Calculations on Cr₃PtN (space group No. 221) with MACE-MPA-0 (machine-learned potential) (remark: not the ground state; without LO-TO splitting) yield a highest zone-center phonon frequency of 390 cm⁻¹.
Calculations on Sn₃HgS₄ (space group No. 65) with DFT-LDA (remark: without LO-TO splitting) yield a highest zone-center phonon frequency of 230 cm⁻¹.